r²SCAN+rVV10 run on wurtzite AlN co-doped with Mg (8.33% of cation sites) and Ta (4.17% of cation sites), cell and ions relaxed to zero stress, one Al₄₂Mg₄Ta₂N₄₈ SQS cell, single ferroelectric domain (remark: this method missed its lab check) finished: piezoelectric coefficient d33 = 7.2 pm/V, piezoelectric coefficient d31 = -2.8 pm/V, piezoelectric coefficient d15 = -2.6 pm/V, thin-film piezoelectric coefficient d33,f along c, substrate-clamped = 5.23 pm/V
a mean-field microkinetic model on r²SCAN+rVV10//rev-vdW-DF2 (worse than guessing on published processes) run on thermal ALD of Ru on Ru(0001) from Ru(cymene)(tmm), then CH3CH2I, then H2, doses: 10 Pa for 2 s then 100 Pa for 10 s then 100 Pa for 10 s, with 5 s purges, cymene: p-cymene, tmm: trimethylenemethane (remark: this model missed its lab check; the model has no sink for the precursor's carbon, so any that stays limits growth; no sign that the precursor is stable) finished: T_max of the ALD window (temperature scan from 50 to 400 °C) = 400 °C
PBE0-D3(BJ)//ωB97X-D3(BJ) run on gas-phase dissociative electron attachment e⁻ + COF2 → FCO⁻ (much stretched) + F (remark: not checked against measurements) finished: thermodynamic threshold energy at 0 K = 3.10 eV
r²SCAN + T-matrix and Boltzmann transport run on wurtzite AlN in P63mc, P on N's site, charge +1, 1 unpaired electron, no free-carrier scattering, 1e20 defects/cm³ (remark: this method missed its lab check on dopants that give free carriers; the defect's scattering is probably a little low; leaves out scattering by the defect's spin or reorientation) finished: mean defect-induced phonon scattering rate at 2 THz = 6.8 ns⁻¹, mean defect-induced phonon scattering rate at 3 THz = 57 ns⁻¹, mean defect-induced phonon scattering rate at 4 THz = 380 ns⁻¹, mean defect-induced phonon scattering rate at 6 THz = 250 ns⁻¹, mean defect-induced phonon scattering rate at 8 THz = 160 ns⁻¹, mean defect-induced phonon scattering rate at 12 THz = 140 ns⁻¹
RPBE//rev-vdW-DF2 run on reaction AlH2(acac)* → AlH(acac)* + H* on Al/Ir-terminated IrAl(110), acac: acetylacetonate finished: Ea,app (from the gas-phase reactant) = -2.62 eV
ωB97M-V/SMD//B3LYP-D4 run on intermediate in the aqueous cleavage of the Si-N bond of Si(NH2)(OH)2-NH2 (a cluster model of silicon nitride) by HF, 3 further explicit waters, etchant at 1 mol/L, associative path; at this point: adduct finished: WBI of the Si–N bond to the leaving group = 0.43, partial charge on the central Si from IAO population analysis = 1.87 e, intrinsic atomic orbital (IAO) charge of the departing nitrogen = -0.78 e, bond order (Wiberg) of the new Si–F linkage = 0.50
r²SCAN on HSE06 geometries run on sinoite (disilicon dinitride oxide), Si-site vacancy (VSi), charge +1, spin 1/2, about C1 symmetry, nucleus: N with 2 N at 1.29 to 1.31 Å, part of the defect, 2.8 Å from the atom with the most spin (remark: the state is in doubt; in a test radical the isotropic part was over 25% off the all-electron value) finished: isotropic part of the nitrogen-14 hyperfine tensor = 1.04 MHz, axial part b of the ¹⁴N hyperfine interaction (A∥ = a_iso + 2b) = 0.21 MHz
one-shot HSE06 on r²SCAN+rVV10 orbitals and geometries run on free-standing (1̄01) slab of monoclinic (P21/c) ZrO₂ with 8 cation layers, bare slab subjected to a biaxial strain of -1.5% (remark: not checked against measurements; the k-mesh can miss a band edge) finished: bulk-referenced electron affinity (average of the two surfaces) = 2.29 eV
transition-state theory on rev-vdW-DF2//r²SCAN+rVV10 run on clean TiN (100) facet, reaction [C2H5O]* + Ru(PhEt)(Et-chd) → [C2H5O]Ru(PhEt)* + Et-chd (Ru(PhEt)(Et-chd) = (1-ethyl-1,4-cyclohexadiene)(ethylbenzene)ruthenium) at a full inhibitor layer of ethanol (bound by EtOH → C2H5O* + ½ H2; 6.7 per nm²), less one molecule per cell,, 1.78 nm² slab cell, gas phase at 10 Pa (remark: not checked against measurements; from a constrained structure, not a true saddle; with estimated vibrations) finished: log10 of the reaction probability per surface collision at 250 °C = -40.8
scalar-relativistic r²SCAN run on isolated neutral H–S atom pair, lowest-energy state found, μ > 0 for S(δ+) polarity finished: dipole moment at a separation of 0.25 Å = -0.47 D, dipole moment at a separation of 0.3 Å = -0.42 D, dipole moment at a separation of 0.35 Å = -0.43 D, dipole moment at a separation of 0.4 Å = -0.48 D, dipole moment at a separation of 0.45 Å = -0.55 D, dipole moment at a separation of 0.5 Å = -0.61 D
transition-state theory on r²SCAN+rVV10 run on Co(0001) (clean surface), reaction Ru(tmm)(CO)3 → C7H5O3Ru* + H* (by C-H scission; Ru(tmm)(CO)3 = tricarbonyl(trimethylenemethane)ruthenium) at a full inhibitor layer of acetylacetone (enol) (bound by Hacac → C5H7O2* + ½ H2; 2.7 per nm²), 1.47 nm² slab cell, gas phase at 10 Pa (remark: not checked against measurements; an unconfirmed saddle; assumes that the H is carried off; the inhibitors move aside, over an unknown barrier; the top may be a constrained point on the way into the layer; with estimated vibrations) finished: log10 of the net rate per site in s⁻¹ at 150 °C, ignoring competing reactions = -18.0, log10 of the net rate per site in s⁻¹ at 250 °C, ignoring competing reactions = -14.8, log10 of the net rate per site in s⁻¹ at 350 °C, ignoring competing reactions = -12.7
transition-state theory on optB88-vdW//r²SCAN+rVV10 run on W(110) (clean surface), reaction HfCp(OMe)3 → C8H13HfO3* + H* (by C-H scission; HfCp(OMe)3 = (cyclopentadienyl)trimethoxohafnium) at a full inhibitor layer of butanethiol (bound by BuSH → C4H9* + S* + ½ H2; 2.7 per nm²), less one molecule per cell,, 1.48 nm² slab cell, gas phase at 10 Pa (remark: not checked against measurements; with estimated vibrations) finished: log10 of the first-order rate constant for reaction of the adsorbed species, in s⁻¹, at 250 °C = 8.4, base-10 logarithm of the reverse rate coefficient in s⁻¹ at 250 °C = 1.3, log10 of the reaction probability per surface collision at 250 °C = -0.3
HISS run on single O₂ molecule in an interstitial position in amorphous 1:1 Ga-Zn oxide, site next to a void, relaxing at q = 0 to triplet O₂ with no O–metal bonds (remark: a learned potential made the glass; not checked against measurements, and a related check on crystals missed; one site in one model) finished: effective correlation energy U = 0.16 eV
RPBE//r²SCAN+rVV10 run on F-covered amorphous Al₂O₃ (7.2 F atoms/nm²), reaction Al* + 3 F* + 2 Hhfac(g) → Al vacancy + AlF(hfac)2(g) + 2 HF(g) at a top Al atom (originally bonded to 2 O and 2 F), lateral cell area of 1.11 nm² (remark: r2SCAN+rVV10 missed its lab check on which materials etch; one patch of a glass that a learned potential made; the surface is metastable, as it has a lower form) finished: ΔE_rxn per atom removed (overall reaction) = 1.29 eV
r²SCAN-D4//ωB97X-D3(BJ) run on the gas-phase dissociation GaH3(SMe2) → GaH3 + Me2S (remark: not checked against measurements) finished: bond cleavage energy at 0 K = 0.84 eV
r²SCAN with half a core hole run on amorphous InGaZnO4, O atom (neighbours Ga at 1.89 Å (which has 4 O), Zn at 1.95 Å (4 O), In at 2.30 Å (6 O), In at 2.50 Å (5 O); 3.98 Å from the defect) at an O vacancy (charge +2; the missing O was bonded to 3 In and 1 Zn; nearest metals In at 2.1 Å, Zn at 2.2 Å, In at 2.4 Å, In at 2.9 Å and Ga at 3.0 Å), 1 eV broadening, energy scale calibrated to ZnO's measured peak (remark: not checked against measurements; a learned potential made the glass) finished: O K-edge XANES peak height (absolute cross section, peak 1 of 3) = 1.14 Mb, oxygen K-edge photoabsorption cross section at peak 2 of 3 = 0.90 Mb, photoabsorption cross-section σ at the 3rd of 3 O K-edge peaks = 0.79 Mb